DFT results

crystal & system & method & remark & r(Ru-Cl) at the TS, bond formed [Å] & interatomic Ru-Cl distance in the activated complex (bond cleaved by the reaction) [Å] & lower bound on the imaginary frequency of the transition state [cm^-1] \\
\hline
Ru(10-10) with 1.1×10¹⁴ Cl/cm² on its terrace & etch step *RuO2Cl + *Cl → RuO2Cl2(g) (the Ru is an adatom, and takes Cl from the terrace), in-plane supercell area: 0.92 nm2 & r²SCAN+rVV10 & r2SCAN+rVV10's magnetism here may be an artefact & 3.30 & 3.57 & 67 \\